Q: What does GGA-PBE give for a neutral Ga monovacancy (VGa) (next to 1 Ga, 1 S and 2 Se) in a sheet of ordered GaSe0.5S0.5 (36-atom simulation cell, with respect to the elemental phases)?
A: The formation energy is 2.92 eV.

Task: estimate the PET-OMat-S (machine-learned potential) result for a neutral Al vacancy (next to 3 As and 1 P) in Al2PAs [R3m] (28-atom cell, from the pure elements).
Answer: formation energy 4.18 eV

Task: estimate the GGA-PBEsol result for neutral antisite Ge on the Si sublattice (GeSi) in monoclinic ordered Si0.125Ge0.875 [Cm] (32-atom supercell, Si-rich conditions) (remark: doubtful: it includes the strain energy of another functional's geometry).
Answer: formation energy -0.14 eV

Task: estimate the PET-MAD-S 1.6 (machine-learned potential) result for a neutral Te monovacancy (VTe) (next to 3 Cd and 1 Zn) in rhombohedral ordered Cd0.5Zn0.5Te [R3m] (28-atom simulation cell, with respect to the elemental phases).
Answer: formation energy 2.31 eV

Q: What does revPBE give for a neutral O monovacancy (VO) (site 1 of 2) in hexagonal dilithium peroxide [P-62m] (36-atom supercell, Li-rich conditions)?
A: The formation energy is -2.34 eV.

Task: estimate the r²SCAN result for a neutral H interstitial (H_i) in orthorhombic Zr2CSi [Pmc2_1] (32-atom simulation cell, with respect to the elemental phases).
Answer: formation energy 0.19 eV

Q: What does optB86b-vdW give for a neutral native H interstitial (H_i) in tetragonal hafnium(II) hydride (48-atom supercell, H-rich conditions) (remark: doubtful: it includes the strain energy of another functional's geometry)?
A: The formation energy is 0.55 eV.

Task: estimate the PBE+D4 result for a neutral Ga monovacancy (VGa) in SC16 gallium monoarsenide (32-atom supercell, Ga-rich conditions) (remark: doubtful: it includes the strain energy of another functional's geometry).
Answer: formation energy 2.17 eV